First-principles data

r2SCAN+D3(BJ) predicts that Se-site Sb (site 1 of 4) in TaMoS₂Se₂ (#156) (site fraction 1/12) has a substitution energy of 2.1 eV. DFT (LDA) predicts that Nb₂CSTe (#156) has a computed E_gap of 0.0 eV. DFT-r2SCAN predicts that a (110)-oriented Y₃AgCu₂ surface (#123) (9.8 Å slab) has a density of states N(E) averaged over approximately EF ± 0.2 eV of 0.793 states/eV per atom. DFT (LDA) predicts that a (010)-oriented Ga₂SSe₂ surface (#8) (7.5 Å slab) has a computed smallest direct gap of 2.121 eV. DFT-PBEsol gives InGa₆PN₃Sb₃ (#8) (remark: doubtful: the cell and its end members may not have kept one structure) an E_mix (ref. InGa₆P₄Sb₃ and InGa₆N₄Sb₃, both Cm) of 59.13 meV/atom. optPBE-vdW gives Ti₂MoSeTe₅ (#8) a density of states N(E) averaged over approximately EF ± 0.4 eV of 0.798 states/eV per atom. DFT-PBEsol predicts that MgPt4Ni3Pd (Fmm2) has an E_mix (ref. MgPt₄Pd₄ and MgPt₄Ni₄, both I4/mmm) of 8.266 meV/atom, a Hill-averaged Poisson ratio of 0.317, a vL (polycrystal) of 4.662 km/s, a transverse acoustic velocity vT in polycrystalline form of 2.413 km/s and a Debye temperature ΘD from the average sound velocity of 337.6 K. OFR2 gives a neutral Cu monovacancy (site 1 of 3) in Sr₂Cu₄InGe₃ (#115) (cell size N_atoms = 30) a density of states N(E) averaged over approximately EF ± 0.4 eV of 0.458 states/eV per atom.